First-principles data

According to DD-PBE0 on HSE06 geometries, Ta at the Si position in zinc-blende SiGe (an ordered alloy, charge 0, spin 1/2, about D2d symmetry, nucleus: Ge with 3 Si at 2.39 to 2.40 Å and 1 Ta at 2.53 Å, 2.53 Å from the atom with the most spin, mean of 4 alike) (remark: the isotropic part lacks core polarization) has an isotropic ⁷³Ge hyperfine constant of 12.1 MHz and a b(⁷³Ge) (hyperfine tensor with A∥ = a + 2b) of 0.45 MHz.
At the PBEsol on HSE06 geometries level, substitutional Ru in diamond-cubic germanium (Fd-3m) (at the measured lattice, charge -1, spin 1/2, about C3v symmetry, nucleus: Ge with 4 Ge at 2.44 to 2.45 Å, 6.1 Å from the atom with the most spin, mean of 3 alike) (remark: sensitive to the k-mesh; rough, as it's sensitive to the k-mesh; the isotropic part lacks core polarization) shows an isotropic ⁷³Ge hyperfine constant of -24.6 MHz and a b(⁷³Ge) (hyperfine tensor with A∥ = a + 2b) of -0.31 MHz.